DFT results

At the PBEsol level, ordered Al0.5In0.5GaZnO4 (Pm) (-0.5% [100] uniaxial strain) shows a mean electron effective mass of 0.22 m_e.
At the PBEsol level, PbCd3S2Se2 (Cm) ((100) biaxial strain, ε = +1%) shows a mean electron effective mass of 0.26 m_e.
According to PBEsol, YInAlN3 (Imm2) has a mean electron effective mass of 0.17 m_e.
At the r2SCAN level, Al4Ga3As7 (R3m) (sheared by +1.5% between the [1-100] and [0001] axes) shows a mean electron effective mass of 0.09 m_e.
At the rSCAN level, TiO2 (P6222) shows a mean electron effective mass of 1.22 m_e. In the lab, TiO2 (anatase, I41/amd) shows an electron mass of 1 m_e (single crystal).
At the r2SCAN level, 10H-silicon carbide (P3m1) (+1.2% [1-100] uniaxial strain) shows a mean electron effective mass of 0.47 m_e. In the lab, unstrained SiC (α, P63mc) shows an electron mass of 0.6 m_e (averaged effective mass).
According to PBE+rVV10L, ordered In0.75Ga0.25Se0.75S0.25 (P3m1) ((0001) biaxial strain, ε = -2.4%) has a mean electron effective mass of 0.11 m_e.
At the PBEsol level, BaPbTi2O6 (Pm) ((001) biaxial strain, ε = -1.5%) shows a mean electron effective mass of 0.71 m_e.
At the PBE+D3(BJ) level, ordered AlTe0.5Se0.25S0.25 (P3m1) shows a mean electron effective mass of 0.59 m_e.
At the WC level, In5AlP6 (P-4m2) (+2.4% strain along [001], no Poisson relaxation) shows a mean electron effective mass of 0.05 m_e.
At the PBEsol level, ordered AlP0.75As0.25 (Amm2) shows a mean electron effective mass of 0.30 m_e.
According to rev-vdW-DF2, ordered GeS0.5Se0.5 (P2_1/m) ((001) biaxial strain, ε = +1.2%) has a mean electron effective mass of 0.27 m_e.